Simulation summary

Task: estimate the DFT (r2SCAN) result for an isolated sheet of In3GaSe3S (ε_biax = +0.75% in plane).
Answer: calculated smallest direct gap 1.941 eV

Q: What does DFT-PBE give for an isolated sheet of Mo2S3Se (remark: doubtful)?
A: The ionization potential is 5.5 eV.

Task: estimate the PW91 result for an isolated sheet of HfPt2SSe5 (uniaxially strained by -1% along a shortest lattice vector) (remark: doubtful).
Answer: electron affinity 4.8 eV

Task: estimate the PBE+D3(BJ) result for LiTi3Se6 (P-3m1).
Answer: volume 19 Å³/atom

Q: What does AM05 give for c-boron phosphide (+1.6% biaxial strain parallel to (001))?
A: The calculated band gap is 0.9 eV.
Experiment gives unstrained BP (zinc blende, F-43m) a band gap of 2.0 eV.

Q: What does DFT-PBEsol give for Ti2NBr (P-6m2)?
A: The elastic constant C13 is 60.19 GPa, the elastic constant C33 is 297.2 GPa and the elastic constant C44 is 78.90 GPa.

Task: estimate the DFT (r2SCAN) result for SnGeTe2 (Imma).
Answer: volume 30 Å³/atom

Q: What does MACE-MPA-0 (machine-learned potential) give for GaP (R-3m) (+1.2% biaxial strain in the (0001) plane)?
A: The energy relative to the unstrained cell is 3.313 meV/atom and the mean in-plane stress, positive in tension is 2.037 GPa.